Computed values

compound, symmetry, system, method, remark, result
GaAlZn2La2, Cm, -, PET-MAD-S 1.6 (machine-learned potential), -, formation energy -0.57 eV/atom
BeCdSeTe, P3m1, -, DFT (PBEsol), -, volume 25.0 Å³/atom
Cd2SSe, P-4m2, biaxially strained by +4.5% in the (110) plane, Stillinger-Weber (force field), -, volume 27.6 Å³/atom
ZnPbHg2SeTe3, Pmm2, -, DFT (PBEsol), -, formation energy -0.18 eV/atom
Rb2LiAlF6, P-3m1, -, AM05, -, lowest optical phonon at the zone centre (negative if imaginary) 53.24 cm⁻¹
NiCu2, Cmcm, -, r2SCAN meta-GGA, -, volume 11.1 Å³/atom
SnSi3, Pmmn, -3% [010] uniaxial strain, CAM-B3LYP, -, calculated band gap 3.45 eV
tetragonal diplatinum silicide, -, "[110], [001] shear strain component = +1.8%", optB88-vdW, -, lowest optical phonon at the zone centre (negative if imaginary) 120.1 cm⁻¹
Li6AsBi, P-6m2, -, HSE06 hybrid DFT, -, density 3.705 g/cm³; mean distance to the nearest neighbour 2.601 Å; lattice constant a 4.558 Å; lattice constant c 8.108 Å; mean distance from the Bi site to its 11 nearest neighbours 2.858 Å
L10 CuAu, P4/mmm, -1.6% [001] uniaxial strain, revTPSS, "doubtful: the k-mesh, or the interpolation on it, may be too coarse", "energy relative to the unstrained cell 1.625 meV/atom; uniaxial stress, positive in tension -1.168 GPa"
K2Ca2PAs, P4mm, -, r2SCAN meta-GGA, -, calculated band gap 2.03 eV
In2Sc3N5, I4/mmm, -, DFT-LDA, -, calculated band gap 0.22 eV
AgSbSe, Pnma, -, PET-MAD-S 1.6 (machine-learned potential), -, formation energy -0.12 eV/atom
rutile molybdenum(IV) oxide, P42/mnm, -, r2SCAN meta-GGA, -, density of states within about 0.2 eV of the Fermi level 0.200 states/eV per atom; spin polarisation near the Fermi level 100 %
Ga4Te3Se3, P1, at 8 GPa, HSE06 hybrid DFT, -, calculated band gap 1.57 eV
Zn2SnMgTe4, I-4, keeping the CdSnZn2Te4 lattice, HSE06 hybrid DFT, -, calculated band gap 1.27 eV